First-principles data

Hf3Cu4Si4 in Immm, r2SCAN structure, axes a < b < c by r²SCAN with spin–orbit coupling => mean Fermi velocity 4.65 ×10⁵ m/s
the reaction Mo(CH2CHCH2)2* → Mo(CH2CHCH2)* + CH2CHCH2* on Mo(110) by r²SCAN+rVV10//rev-vdW-DF2 (remark: the same calculation in rev-vdW-DF2 missed its lab check) => activation barrier from the adsorbed reactant 1.11 eV
one tantalum atom on free-standing monolayer 1H-MoSe₂ with oxygen in place of one selenium of the upper face by r²SCAN+rVV10 (remark: this method missed its lab check; the atom pulls one of the sheet's from its place; a lower state that displaces an atom of the sheet isn't counted) => binding energy (at its deepest site, against the free atom, positive if bound) 5.40 eV, energy relative to bulk Ta (at its deepest site) 2.90 eV, energy relative to an adatom on the pristine sheet (at its deepest site) -2.89 eV
polar orthorhombic (Pca21) HfO₂ with Y on 6.25% of the cation sites and compensating vacancies on 1.56% of the O sites, with the dopants filling adjacent cation planes in turn, normal to the polar phase's b axis, stress-free, Hf30Y2O63 cell, uniform polarization reversal through the tetragonal structure by HSE06 on r²SCAN+rVV10 geometries => theoretical band gap (at the transition state) 5.41 eV
YAG (Y3Al5O12) in Ia-3d, interstitial Ru by DD-RSH-CAM (remark: a lower state may be missing; this method missed its lab check on levels) => emission width at 300 K (electron capture at charge +3) 0.76 eV
formation of [Ta(CHO₂)(OH)₄(H₂O)] and H₂O from [TaO(OH)₃(H₂O)₂] and CH₂O₂ in aqueous solution, ligand, in any protonation state: formate by PBE0-D3(BJ)/SMD//B3LYP-D4 with no outer waters (remark: not checked against measurements, and ωB97M-V/SMD's mean absolute error on binding constants is 8.1 log units) => log10 of the equilibrium constant at 25 °C 5.5
Pca2₁ Hf₀.₅Zr₀.₅O₂ with 12.5% Sn on the cation sites, stress-free, one quasi-random Hf14Zr14Sn4O64 cell, uniform polarization reversal through the tetragonal structure by r²SCAN+rVV10 (remark: the tetragonal structure is no minimum here, so the path may pass by others) => mean travel of the anions relative to the cations 0.544 Å, effective charge of an anion over its travel -1.93 e
rearranged OH-bearing amorphous InGaZnO₄ slab with 6.9 Br atoms per nm² in place of OH, removal of one surface atom as ZnBr2(g), 1.16 nm² cell by RPBE//r²SCAN+rVV10 (remark: not checked against measurements; a rebuilt layer, which a real surface needn't reach; an upper bound; one patch of a glass that a learned potential made) => removal energy (at the easiest site found, with any ligands taken from the surface) 0.42 eV
RhCl(CO)₂···H pre-reaction complex for gas-phase abstraction leading to Rh(CO)₂ + HCl, doublet by PW6B95-D3(BJ)//ωB97X-D3(BJ) (remark: not checked against measurements) => enthalpy at 298 K relative to the separated reactants -164.6 kJ/mol
silicon (100) surface, 2×1 dimer reconstruction, with one hydrogen atom on each dimer atom, methylsilane adsorbed, 1.18 nm² cell by ωB97M-V//r²SCAN+rVV10 (remark: not checked against measurements) => molecular adsorption energy (negative if bound) -0.33 eV
intermediate in the aqueous cleavage of the Si-N bond of Si(NH2)-NH at a corner of the cage Si4(NH)6, whose other corners bear H (a cluster model of silicon nitride) by water, 3 further explicit waters, in pure water, associative path; at this point: adduct by B3LYP-D4/C-PCM => Si-N distance (bond to the leaving group) 1.984 Å, Si-O distance (new bond) 1.788 Å, angle between the new bond and the bond to the leaving group 86 degrees
wurtzite AlN containing 8.33 at.% indium relative to total cations, (0001) film at -3% biaxial strain, one quasi-random Al44In4N48 cell by LDA (remark: the same calculation in r2SCAN+rVV10 missed its lab check) => electromechanical coupling kt² 3.0 %
clean p(2×2)-reconstructed Si(100) surface with asymmetric dimers compared with amorphous HfO₂ bearing 6.7 OH groups per nm², initial uptake of BCl3 with no inhibitor, precursor at 10 Pa by transition-state theory on r²SCAN+rVV10 (no better than guessing on published processes) (remark: this method missed its lab check on sticking probabilities; first steps on ideal surfaces, not a film's selectivity; one patch of a glass that a learned potential made; the limits are for a further step that takes 1 s or no time; this approach missed its lab check on selectivity; uptake on HfO2 may be too high; uptake on bare Si may be too high) => lower limit of log10 of the uptake rate on bare Si over that on HfO2 (500 °C) -1.4, lower limit of log10 of the uptake rate on bare Si over that on HfO2 (600 °C) -3.0, upper limit of log10 of the uptake rate on bare Si over that on HfO2 (500 °C) 0.0, upper limit of log10 of the uptake rate on bare Si over that on HfO2 (600 °C) 0.0
clean Ru(0001), reaction HfCpCl3 → C5H4Cl3Hf* + H* (by C-H scission; HfCpCl3 = trichloro(cyclopentadienyl)hafnium) at a full inhibitor layer of aniline (bound by aniline → C6H6N* + ½ H2; 1.9 per nm²), 1.57 nm² cell, gas at 10 Pa by transition-state theory on r²SCAN+rVV10 (remark: not checked against measurements; assumes that the H is carried off; with estimated vibrations) => log10 of the net rate per site in s⁻¹, ignoring competing reactions (150 °C) 1.3, log10 of the net rate per site in s⁻¹, ignoring competing reactions (250 °C) 3.5, log10 of the net rate per site in s⁻¹, ignoring competing reactions (350 °C) 4.0
3C-carborundum in F4̄3m, P(C) center, charge +1 by PBEsol => distance from P to Si (the 4 nearest Si) 2.14 Å, stretching force constant between P and Si (the 4 nearest Si) 14.3 eV/Å²
gas-phase reaction Ru(guan)3 → Ru(guan)2 + guan, guan: N,N'-diisopropyl-2-dimethylamidoguanidinato by a collision-limit estimate on ωB97M(2)//PBE0-D3(BJ) (remark: not checked against measurements) => log10 of an upper bound on the high-pressure rate constant in s⁻¹ (200 °C) -8.4, log10 of an upper bound on the high-pressure rate constant in s⁻¹ (300 °C) -3.0, log10 of an upper bound on the high-pressure rate constant in s⁻¹ (400 °C) 0.8